First-principles data

According to r2SCAN, Cs₂OsO₂F₄ in I4/mmm has a mean Bader charge (Cs) of 0.94 e, a mean Bader charge (Os) of 2.67 e, a mean Bader charge (O) of -0.86 e and a mean Bader charge (F) of -0.70 e.
According to r2SCAN, Zr₃PdAl₃Ge₂ in P6̄2m has a mean Bader charge (Zr) of 1.37 e, a mean Bader charge (Pd) of -3.20 e, a mean Bader charge (Al) of 1.23 e and a mean Bader charge (Ge) of -2.30 e.
According to r2SCAN, La₂Ir₉Al₁₆ in Immm has a mean Bader charge (La) of 1.56 e, a mean Bader charge (Ir) of -3.82 e and a mean Bader charge (Al) of 1.95 e.
According to r2SCAN, BaP₂TeO₈ in R32 has a mean Bader charge (Ba) of 1.72 e, a mean Bader charge (P) of 3.86 e, a mean Bader charge (Te) of 2.57 e and a mean Bader charge (O) of -1.50 e.
At the r2SCAN+rVV10 level, alpha-P₄S₇ shows a mean Bader charge (P) of 1.16 e and a mean Bader charge (S) of -0.66 e.
According to r2SCAN, TiPd₅Ge in P4/mmm has a mean Bader charge (Ti) of 1.60 e, a mean Bader charge (Pd) of -0.41 e and a mean Bader charge (Ge) of 0.45 e.
At the r2SCAN+U level, CrSnO(BO₃) in Pnma shows a mean Bader charge (Cr) of 1.90 e, a mean Bader charge (Sn) of 1.43 e, a mean Bader charge (B) of 2.41 e and a mean Bader charge (O) of -1.44 e.
At the r2SCAN+U+rVV10 level, KMnCrCl₅ in C2/c shows a mean Bader charge (K) of 0.88 e, a mean Bader charge (Mn) of 1.41 e, a mean Bader charge (Cr) of 1.41 e and a mean Bader charge (Cl) of -0.74 e.
According to r2SCAN, Na₃U₂PuN₆ in C2/m has a mean Bader charge (Na) of 0.84 e, a mean Bader charge (U) of 2.40 e, a mean Bader charge (Pu) of 2.04 e and a mean Bader charge (N) of -1.56 e.
At the r2SCAN+rVV10 level, Y₃ScC₂ in C2/m shows a mean Bader charge (Y) of 1.22 e, a mean Bader charge (Sc) of 1.24 e and a mean Bader charge (C) of -2.41 e.
At the r2SCAN level, Ag2Zn5 in C2/m shows a mean Bader charge (Ag) of -0.36 e and a mean Bader charge (Zn) of 0.14 e.
According to r2SCAN, Li₄Pb₃O₈ in R3̄m has a mean Bader charge (Li) of 0.91 e, a mean Bader charge (Pb) of 2.07 e and a mean Bader charge (O) of -1.23 e.